Computed values

We ran DFT (r2SCAN) on Tb₂SnS₅ (No. 55) and found that its root-mean-square displacement of terbium atoms along a at 298 K is 0.095 Å, its square root of the b-axis mean-square displacement of Tb at 298 K is 0.078 Å, its rms displacement of Tb along c at 298 K is 0.072 Å, its root-mean-square displacement of tin atoms along a at 298 K is 0.090 Å, its square root of the b-axis mean-square displacement of Sn at 298 K is 0.076 Å and its rms displacement of Sn along c at 298 K is 0.071 Å.

When LiP₅ (No. 33) is calculated with DFT (r2SCAN), the lattice vibrational free energy at 50 K is 52 meV/atom, the lattice vibrational free energy at 100 K is 50 meV/atom, the lattice vibrational free energy at 200 K is 39 meV/atom, the lattice vibrational free energy at 298 K is 18 meV/atom, the lattice vibrational free energy at 600 K is -82 meV/atom and the lattice vibrational free energy at 1000 K is -273 meV/atom.